fully strained Si₀.₅Ge₀.₅ on Si(001), Ge atom (bonded to 2 Ge at 2.46 Å and 1 Si at 2.46 Å; 2.0 Å from the defect's centre; 6.5 Å into the Si0.5Ge0.5 from the interface) at a Ge vacancy (charge -1; spin moment 1 μB; 7.8 Å into the Si0.5Ge0.5 from the interface) in a stack by HSE06 ΔSCF (remark: atoms' shifts narrowly missed their lab check; one small model of the interface; the mean of any spin-split line) -> Ge 2p chemical shift relative to the same atom in the absence of the defect -0.76 eV
Ge(001) with an overlayer of GeO₂, Ge atom (bonded to 4 O at 1.72 to 1.89 Å; 2.3 Å from the defect's centre; 2.2 Å into the amorphous GeO2 from the interface) at interstitial H (charge +1; 0.1 Å into the amorphous GeO2 from the interface) in a stack by r²SCAN ΔSCF on HSE06 geometries (remark: atoms' shifts narrowly missed their lab check; one small model of the interface; a final state kept from drawing electrons into an empty level; includes this model's interface dipole) -> Ge 2p BE shift (zero at the mean line inside defect-free Ge) 3.01 eV
zincblende GeSi (space group F4̄3m, no. 216), Ga-P pair (Ga_Si–P_Ge), an ordered alloy, charge 0, atom: Ge with 3 Si at 2.38 to 2.40 Å and 1 Ga at 2.42 Å, 2.4 Å from the defect by r²SCAN ΔSCF (remark: such values missed their lab check; one k-point can split like atoms by about 0.3 eV) -> Ge 2p BE shift vs. pristine crystal -0.32 eV, initial-state contribution to the Ge 2p core-level shift relative to the perfect crystal -0.30 eV, final-state contribution to the Ge 2p core-level shift relative to the perfect crystal -0.02 eV
Ge(001) with an overlayer of Al₂O₃, Ge atom (bonded to 1 O at 1.84 Å and 3 Ge at 2.49 to 2.55 Å; 0.0 Å from the defect's centre; 0.3 Å into the Ge from the interface) at a Ge dangling bond (backed by three Ge) (charge +1; 0.3 Å into the Ge from the interface) in a stack by r²SCAN ΔSCF on HSE06 geometries (remark: atoms' shifts narrowly missed their lab check; one small model of the interface; includes a wider rearrangement of the stack; a final state kept from drawing electrons into an empty level) -> Ge 2p BE shift (zero at the mean line inside defect-free Ge) 0.73 eV